Computed values

elementary step CH₃C(CH₃)OH* + * → CH₃C(CH₃)O* + H* on Ru(0001) by optB88-vdW//rev-vdW-DF2 (remark: not checked against measurements) → surface reaction energy ΔE, each adsorbate in its own cell -0.51 eV
amorphous Si₃₆N₂₂C₂₈H₅₄ (SiCN:H, [H] = 39 at.%), reaction Si-CH3 + H2 → Si-H + CH4 of one molecule with one Si-CH3 bond, single representative site, Si-C length 1.87 Å, attacked Si coordination 1 H + 3 C, leaving C coordination 3 H + 1 Si, angles at C of 105, 113 and 114 deg to the bond by r2SCAN on r2SCAN+rVV10 geometries (remark: the same calculation in r2SCAN+rVV10 missed its lab check on reaction energies; the glass is a bond-switching model) → reaction energy E_rxn (w.r.t. the isolated molecule and bare glass, by-product outgassed, negative if downhill) -0.40 eV
SiBrCl(ads) → SiBr(ads) + Cl(ads) on TiSi(210) (Si termination, b < c < a setting) by rev-vdW-DF2 (remark: not checked against measurements) → surface reaction energy ΔE, each adsorbate in its own cell 0.03 eV
otherwise clean Ge(001)-2×1, with one As atom as the first atom's partner in its dimer, reaction Cl* + H* → HCl(g) (recombinative desorption) at neighbouring atoms of two dimers in one row (Ge-Cl and Ge-H), 2.56 nm² cell by rev-vdW-DF2//r2SCAN+rVV10 (remark: not checked against measurements) → reaction energy to the separated products 1.67 eV
clean (110) surface of molybdenum, reaction nPrCOOH → C4H7O2* + H* (by C-H scission; nPrCOOH = butanoic acid), cell footprint 1.12 nm² by rev-vdW-DF2//r2SCAN+rVV10 (remark: not checked against measurements) → energy change from isolated reactants to adsorbed products, surface annealed -1.91 eV
reaction Ta(CH3NCH2)(N(CH3)2)* → Ta(N(CH3)2)* + CH3NCH2* on Si-terminated TaSi2(10-12) by rev-vdW-DF2 (remark: this method puts whole depositions too far uphill) → surface reaction energy ΔE, each adsorbate in its own cell 0.10 eV
RuO₄* → RuO₃* + O* on the Al-terminated RuAl(100) surface by RPBE//rev-vdW-DF2 (remark: this method puts whole depositions too far uphill; the surface itself rearranges) → surface reaction energy ΔE, each adsorbate in its own cell -0.36 eV
bond-breaking step HCOOH* → HCOO* + hydrogen adatom on rhodium (111) with a preadsorbed CO density of 9.9 nm⁻², 1.01 nm² of surface per periodic cell by r2SCAN+rVV10//rev-vdW-DF2 (remark: not checked against measurements; the slab's lower magnetic state isn't used) → surface reaction energy ΔE, each adsorbate in its own cell 0.15 eV
scission of surface-bound CH₂NC into surface-bound CH₂ and CN on W(110) by rev-vdW-DF2 (remark: not checked against measurements) → surface reaction energy ΔE, each adsorbate in its own cell -1.42 eV
amorphous TiO2 with 4.1 OH per nm², reaction [C4H9S]* + MoCl5 → Cl* + [C4H9S]MoCl4 at a full inhibitor layer of butanethiol (bound by BuSH + OH* → C4H9S* + H2O; 2.7 per nm²), less one molecule per cell,, 1.46 nm² cell by rev-vdW-DF2//r2SCAN+rVV10 (remark: not checked against measurements; in the adsorbed product the ligand only bridges to the surface; one patch of a glass that a learned potential made) → energy change of reaction from isolated reactants to adsorbed products -1.23 eV
the reaction TiBr4* + AlI3* → AlBrI3* + TiBr3* on Al-terminated Al3Ti(110) by r2SCAN+rVV10//rev-vdW-DF2 (remark: this method puts whole depositions too far uphill; may include the slab's own magnetism; the program warned about an electronic state) → surface reaction energy ΔE, each adsorbate in its own cell 1.09 eV
*TaF₅ + *AlCl₃ → *AlCl₃F + *TaF₄ on Al-terminated Al₃Ta(110) by r2SCAN+rVV10//rev-vdW-DF2 (remark: this method puts whole depositions too far uphill) → surface reaction energy ΔE, each adsorbate in its own cell -0.20 eV